Computed values

Compound & Space group & Theory & Formation enthalpy [eV per atom] \\
\hline
C14H18N2O & P-1 & r²SCAN+rVV10 & -0.12 \\
CeTl2GeSe4 & P2/m & r²SCAN+rVV10 & -0.91 \\
Sr2CuZn2Sb3 & P63/mmc & r²SCAN+rVV10 & -0.69 \\
LaZnGa2Al & I-4m2 & r²SCAN & -0.58 \\